DFT results

compound	case	functional	remark	Ni 2p3/2 relative binding energy (substrate line set to zero) [eV]
pristine NiSi(010) in the Pnma setting with b as the smallest lattice parameter	surface Ni atom (bonded to H and 5 Si, and to Si of the adsorbate; 0.2 Å above the adsorbate-free surface's top heavy atom) beside reacted SiH4 (split into SiH3 (on Ni and Si) and H (on Si)), surface coverage 0.89 nm⁻²	PBEsol ΔSCF on r²SCAN+rVV10 geometries	its lab check passed, but had no case like this; the thin slab distorts; the surface is metastable, as it has a lower form; other products may be lower	-0.50